supported cluster of 3 cobalt atoms on bare β-Si3N4(0001), lowest-energy 3D or upright configuration by r2SCAN+rVV10 (remark: the surface is metastable, as it has a lower form) -> shortest Co-Co distance in the cluster 2.15 angstrom, shortest interatomic distance to N in the surface 1.95 angstrom, Bader net charge on the supported cluster (positive = electron-deficient) 1.04 e, net spin magnetization of the cluster by Hirshfeld partitioning 7.0 Bohr magnetons, adhesion energy relative to the free cluster frozen in its supported geometry (positive = bound) 6.38 eV
Lu/Nb co-substituted Pca2₁ HfO2 (Lu on 6.25% of cation sites, Nb on 6.25% of cation sites), zero pressure, single Hf28Lu2Nb2O64 SQS realization, uniform (no nucleation or domain walls) switching through the tetragonal phase by PBEsol (remark: the same calculation in r2SCAN+rVV10 missed its lab check; real films switch at far lower fields) -> intrinsic coercive field from the maximum slope of the switching path, forward 17.6 MV/cm, intrinsic switching field from the maximum slope of the energy path, backward 17.2 MV/cm
(113) twin boundary of TiSi2 in its C54 structure, a < b < c by r2SCAN (remark: not checked against measurements) -> grain boundary energy per unit area 1.369 J m-2, V_exc/A 0.22 angstrom
gas-phase dissociative ionization e⁻ + IrMeF3 → IrMeF2 + F⁺ + 2 e⁻ by PBE0-D3(BJ)//ωB97X-D3(BJ) (remark: not checked against measurements; a ground state's spin is unsure) -> thermochemical threshold at 0 K 20.20 eV
Si(001)–Si4O5N2 interface, Si atom (bonded to 1 O at 1.65 Å and 3 Si at 2.32 to 2.36 Å; 3.7 Å from the defect's centre; 2.5 Å into the Si from the interface) at an N vacancy (charge 0; spin moment 1 μB; 1.0 Å into the amorphous Si4O5N2 from the interface) in a stack by r2SCAN ΔSCF on HSE06 geometries (remark: atoms' shifts narrowly missed their lab check; one small model of the interface; the mean of any spin-split line; atoms move off their sites; the frozen core made Si's shifts 12% too large in test molecules) -> Si 2p core-level shift relative to the same atom in the defect-free structure -0.08 eV
silicon (100)-(2×1) with a single chlorine on each dimer atom, etch step (*Si)SiCl3 + *Si-Cl → *Si-*Si + SiCl4(g) (SiCl4 leaving, with a neighbour's Cl; once the site has reacted with 2 Cl2), 1.18 nm² surface cell by RPBE//r2SCAN+rVV10 (remark: r2SCAN+rVV10 missed its lab check on barriers; includes the strain of a crowded layer) -> activation barrier -0.20 eV, activation energy of the reverse reaction, measured from the adsorbed products 2.16 eV, Ea,overall (largest rise from any state to a later one, incl. desorption) 0.11 eV
gas-phase dissociation HtBu-amd⁺ → (CH3)2CNHC(CH3)NC(CH3)3 + CH3⁺, parent molecule: N,N'-di-tert-butylacetamidine by ωB97M-V//ωB97X-D3(BJ) (remark: not checked against measurements) -> fragmentation energy at 0 K 5.90 eV
gaseous SiCl2(NH2)⁻, singlet, anion of: amidodichlorosilicon by ωB97X-D3(BJ) -> Si Hirshfeld charge -0.05 e, lowest Hirshfeld partial charge on any Cl atom -0.39 e, maximum Hirshfeld atomic charge q_max(Cl) -0.33 e, q_Hirshfeld(NH2 ligand) -0.23 e
Lu/Ta co-substituted HfO2 (monoclinic, P21/c) with cation fractions of 3.12% and 3.12%, respectively, zero stress, one Hf30LuTaO64 special quasirandom structure (SQS) by r2SCAN+rVV10 -> ECN(O) 3.4, mean interatomic distance from O to its bonded neighbors 2.126 angstrom
wurtzite AlN with Mg on 16.7% of the cation sites and Ta on 8.33% of the cation sites, stress-free, one quasi-random Al36Mg8Ta4N48 cell, uniform polarization reversal through the layered hexagonal structure by PBEsol (remark: the same calculation in r2SCAN+rVV10 missed its lab check; real films switch at far lower fields) -> intrinsic coercive field from the maximum slope of the switching path, forward 17.2 MV/cm, intrinsic switching field from the maximum slope of the energy path, backward 16.0 MV/cm
HF* dissociation into F* + H* over Si-terminated PtSi(011) (axis order b < a < c) by rev-vdW-DF2 (remark: not checked against measurements) -> reaction energy relative to isolated adsorbed species, without coadsorbate interactions -2.21 eV
α-quartz SiO2, H_i-F_O pair, charge 0, C1 symmetry, local vibrational mode: the 4th highest of 4, a bend or wag of H across its bond to Si, in a phonon gap by r2SCAN -> fraction of the mode's kinetic energy localized on the defect's H atom 0.82, fraction of the mode's kinetic energy on a Si atom 1.44 Å from the defect's H atom 0.09, tilt of the defect H atom's oscillation direction away from the c-axis 69 °